DFT results

compound	symmetry	theory	K_0 [GPa]	experiment
YSn2O3Cl	P4/nmm	r2SCAN+rVV10	50	-
BaPb2F6	Pnma	r2SCAN+U	53	-
MgHg2Se3	Imm2	r2SCAN+rVV10	52	-
B9C2N9	P-6m2	r2SCAN+rVV10	148	-
2H-molybdenum disulfide	P63/mmc	r2SCAN+rVV10	58	bulk modulus 53.4 GPa
Sr2HfTe4	Pbam	r2SCAN+rVV10	39	-
Ba4Cu5Ag	P21/m	r2SCAN	23	-
BiSbTe3	P2/m	r2SCAN+rVV10	30	-
thallium(I) trithiocarbonate	C2/c	r2SCAN+rVV10	20	-
Cs2Hf11TaTe8	Cmmm	r2SCAN+rVV10	46	-
Li2CaSn	Fm-3m	r2SCAN	37	-
Ba4Ta2S9	P2/c	r2SCAN	43	-
Na5WSbSe8	I-4m2	r2SCAN+rVV10	21	-
ThAsI	Pnma	r2SCAN+rVV10	54	-
TaGeSi	P6122	r2SCAN	179	-
PdInSb	Cmce	r2SCAN	92	-